r²SCAN+U+rVV10 gives Ti$_2$LiBr$_8$ [#12] a μ$_{0M}$ of 0.033 T and a spin polarization P at the Fermi energy of 100 %.
DFT (r2SCAN) predicts that FeCo3 [Imma] has a μ$_{0M}$ of 2.23 T and a spin polarization P at the Fermi energy of -59 %.
DFT (r2SCAN) predicts that G-phase Al$_{16}$Co$_7$Zr$_6$ has a μ$_{0M}$ of 0.20 T and a spin polarization P at the Fermi energy of -36 %.
DFT (r2SCAN) predicts that ordered Hf$_{0.25}$Zr$_{0.75}$Zn$_2$ [#156] has a μ$_{0M}$ of 0.26 T and a spin polarization P at the Fermi energy of -30 %.
DFT (r2SCAN) predicts that PdCrZr$_2$ [#123] has a μ$_{0M}$ of 0.20 T and a spin polarization P at the Fermi energy of -13 %.
r²SCAN+rVV10 predicts that Rb$_2$Ac$_2$PaS$_6$ [C2/m] has a μ$_{0M}$ of 0.031 T.
DFT (r2SCAN) predicts that Fe5Pt6Cu [Cmmm] has a μ$_{0M}$ of 1.31 T and a spin polarization P at the Fermi energy of -45 %.
DFT (r2SCAN) predicts that Zr8VSn2 [Immm] has a μ$_{0M}$ of 0.033 T and a spin polarization P at the Fermi energy of -13 %.
DFT (r2SCAN) predicts that GaPt$_2$Ba$_5$O$_{11}$ [#62] has a μ$_{0M}$ of 0.038 T and a spin polarization P at the Fermi energy of -97 %.
DFT (r2SCAN) predicts that Cu$_{17}$Ca$_7$O$_{24}$ [#6] has a μ$_{0M}$ of 0.020 T.
r²SCAN+U predicts that Nb$_8$Fe$_3$MnO$_{24}$ [#1] has a μ$_{0M}$ of 0.19 T.
DFT (r2SCAN) predicts that Co$_3$MnP$_4$ [#6] has a μ$_{0M}$ of 0.068 T and a spin polarization P at the Fermi energy of -10 %.
r²SCAN+rVV10 gives orthorhombic UBr2Cl [Cmcm] a μ$_{0M}$ of 0.30 T.
DFT (r2SCAN) gives NbTiC [#156] a μ$_{0M}$ of 0.19 T and a spin polarization P at the Fermi energy of -43 %.
r²SCAN+rVV10 gives C12H8Br2CoN4 [Pnnm] a μ$_{0M}$ of 0.099 T.
r²SCAN+rVV10 gives La$_3$As$_2$ [#164] a μ$_{0M}$ of 0.037 T and a spin polarization P at the Fermi energy of -39 %.